DFT results

Compound; Case; Theory; Remark; C_Q(¹⁷O) [MHz]; η_Q
InGaZnO₄ (amorphous, quench rate = 3 K/ps); "O atom (bonded to 1 In, 1 Ga and 1 Zn; to 1 In, 2 Ga and 1 Zn without the defect; 2.69 Å from the defect) at an O vacancy holding one H (charge -1; as H on metal; the missing O was bonded to 3 Ga; nearest metals Ga at 1.7 Å, Ga at 2.0 Å, Ga at 2.2 Å, Ga at 3.0 Å and Zn at 3.3 Å)"; r2SCAN; "such values missed their lab check; a learned potential made the glass; metals trap two of the electrons, and in HSE06 such forms are almost never as stable as charge +1"; 4.32; 0.43